Computed values

CaAg$_{3}$Zn$_{2}$ in #194 was studied in r2SCAN meta-GGA, where its permittivity at 633 nm (ε1) equals -14 and its permittivity at 633 nm (ε2) equals 11.
NiCu5Zn2 in P4/mmm was studied in r2SCAN meta-GGA, where its permittivity at 633 nm (ε1) equals -15 and its permittivity at 633 nm (ε2) equals 11.
Sr$_{2}$CaSiO in #123 was studied in r2SCAN meta-GGA, where its permittivity at 633 nm (ε1) equals 9.0 and its permittivity at 633 nm (ε2) equals 8.3.
Within r2SCAN meta-GGA, SrBeAs$_{2}$ in #42 is found to have a permittivity at 633 nm (ε1) of 10 and a permittivity at 633 nm (ε2) of 4.8.